DFT results

Within DFT (r2SCAN), Pd6Au3Al in P21/m is found to have a nearest neighbours (Pd–Al) of 2.52 Å, a nearest neighbours (Pd–Pd) of 2.70 Å and a nearest neighbours (Pd–Au) of 2.74 Å.
Within r²SCAN+rVV10, RbLuTe4 in P4/nbm, No. 125 is found to have a nearest neighbours (Te–Te) of 2.81 Å, a nearest neighbours (Lu–Te) of 3.15 Å and a nearest neighbours (Rb–Te) of 3.73 Å.
HfZr2NbN4 in P2/m was studied in DFT (r2SCAN), where its nearest neighbours (Hf–N) equals 2.23 Å, its nearest neighbours (Zr–N) equals 2.25 Å and its nearest neighbours (Nb–N) equals 2.26 Å.
Ti4Cr2C3P3 in C2/c, No. 15 was studied in DFT (r2SCAN), where its nearest neighbours (Cr–C) equals 2.08 Å, its nearest neighbours (Ti–C) equals 2.14 Å and its nearest neighbours (Cr–P) equals 2.45 Å.
GeSiSe3 in P-31m, No. 162 was studied in r²SCAN+rVV10, where its nearest neighbours (Si–Se) equals 2.27 Å and its nearest neighbours (Ge–Se) equals 2.73 Å.
Mn2Pd8P in Immm, No. 71 was studied in DFT (r2SCAN), where its nearest neighbours (Pd–P) equals 2.27 Å, its nearest neighbours (Mn–Pd) equals 2.71 Å and its nearest neighbours (Pd–Pd) equals 2.71 Å.
Within r²SCAN+rVV10, RbTlCuBr6 in P1, No. 1 is found to have a nearest neighbours (Cu–Br) of 2.44 Å, a nearest neighbours (Tl–Br) of 2.62 Å and a nearest neighbours (Rb–Br) of 3.34 Å.
Within DFT (r2SCAN), Fe3Ir in R-3m, No. 166 is found to have a nearest neighbours (Fe–Fe) of 2.53 Å and a nearest neighbours (Fe–Ir) of 2.53 Å.
Tl2In2CrCl6 in C2/m was studied in r²SCAN+U+rVV10, where its nearest neighbours (Cr–Cl) equals 2.41 Å, its nearest neighbours (In–Cl) equals 2.94 Å and its nearest neighbours (Tl–Cl) equals 3.08 Å.
Ba2InSbS5 in Cmc2_1, No. 36 was studied in r²SCAN+rVV10, where its nearest neighbours (In–S) equals 2.43 Å, its nearest neighbours (Sb–S) equals 2.46 Å and its nearest neighbours (Ba–S) equals 3.13 Å.
Within DFT (r2SCAN), K4PdO4 in I4/m, No. 87 is found to have a nearest neighbours (Pd–O) of 1.95 Å and a nearest neighbours (K–O) of 2.57 Å.
Ac4Bi2N2S in C2/m was studied in r²SCAN+rVV10, where its nearest neighbours (Ac–N) equals 2.38 Å, its nearest neighbours (Ac–S) equals 3.01 Å and its nearest neighbours (Bi–Bi) equals 3.17 Å.